We ran r2SCAN on gamma-HMnO2 (8 GPa) (remark: doubtful) and found that its orientationally averaged effective hole mass (harmonic average) is 2.165 m₀.
We ran PBE on monoclinic ZrSi2O6 (space group C2) and found that its orientationally averaged effective hole mass (harmonic average) is 3.976 m₀.